Q: What does HSE06 hybrid DFT give for a Si vacancy with added 2 H near the interface of pseudomorphic Si0.75Ge0.25 on Si(001) (at a depth of 3.4 Å in the Si from interface 1) (remark: one site in one model; a nearby site is lower; a lower state of another sort isn't counted; not checked against measurements)?
A: The binding energy (positive if bound) relative to 2 free H atoms (charge 0 before and after) is 6.15 eV, the binding energy (positive if bound) relative to 2 free H atoms (Fermi level at the VBM of Si0.75Ge0.25) is 6.15 eV and the binding energy (positive if bound) relative to 2 free H atoms (Fermi level at mid-gap of Si0.75Ge0.25) is 6.15 eV.